Simulation summary

compound	space group	system	functional	remark	result	experiment
AuCu3Sn2Bi2	P3m1	(11-20) surface, 4.3 Å film	r2SCAN meta-GGA	-	mean distance to the nearest neighbour 2.575 Å; distance between the film's outermost nuclei 2.618 Å; shortest distance between two atoms 2.530 Å	-
B2 PtAl	-	(110)-oriented surface, film thickness 10.8 Å	vdW-DF-cx	-	work function 4.92 eV	-
trigonal RuRh7Pt4	P-3m1	Al on the Pt site (site 1 of 2), x_Al = 25%	TPSS	-	density of states within about 0.4 eV of the Fermi level 1.230 states/eV per atom	-
Zr2InN	P63/mmc	-	r2SCAN meta-GGA	-	density of states within about 0.4 eV of the Fermi level 0.389 states/eV per atom	-
β-GaN	-	Sc on the Ga site, site fraction 1/16	DD-r2SCANH	-	computed widest gap near the Fermi level 3.502 eV; computed gap between filled and empty levels 3.502 eV	undoped GaN (zincblende, F-43m): band gap 3.3 eV (0 K)
tetragonal ordered PdNiGe0.5Si0.5	P4mm	Co on the Ni site, site fraction 1/8	r2SCAN meta-GGA	-	substitution energy 0.37 eV	-
tetragonal Rh4Al	I4/m	-	PBEsol+DMFT	-	largest lasting moment of a d shell in the paramagnet 0.111 μB; largest instantaneous moment of a d shell 1.269 μB; mass enhancement of the quasiparticles 1.206	-
Mg14YSn	P-6m2	-	DFT (PBEsol)	-	density of states within about 0.4 eV of the Fermi level 0.520 states/eV per atom	-
monoclinic CdHgMg4S4Se2	Pm	-	WC	-	formation energy -1.09 eV per atom	-
YAP (YAlO3)	-	P on the O site (4-fold site), x_P = 8.33%	r2SCAN meta-GGA	-	computed widest gap near the Fermi level 3.658 eV; computed gap between filled and empty levels 0.000 eV	-
hexagonal Y2Fe3Si	P63/mmc	Gd on the Y site, site fraction 1/12	r2SCAN meta-GGA	doubtful	substitution energy 0.51 eV	-
orthorhombic Mo4C3Si	Pmm2	neutral N in an interstitial position, 32 atoms per supercell	vdW-DF3-opt1	-	density of states within about 0.4 eV of the Fermi level 0.336 states/eV per atom	-
Ru	Fm-3m	Pd substituting for Ru, 1 in 27	r2SCAN meta-GGA	-	lattice constant a 3.789 Å; mean distance from the doped site to its 12 nearest neighbours 2.716 Å; change in volume per atom 0.333 %	-
hexagonal Ti4AuAsN2	P-6m2	-	DFT (PBEsol)	-	lowest optical phonon at the zone centre (negative if imaginary) 79.70 cm⁻¹	-
monoclinic NiPSe3	C2/m	-	HSE06 hybrid DFT	not the ground state; doubtful: it includes the strain energy of another functional's geometry	formation energy -0.42 eV per atom	-
ThSe2Cl2	C2/m	sheet, 2 layers	rVV10	-	computed smallest direct gap 1.278 eV	-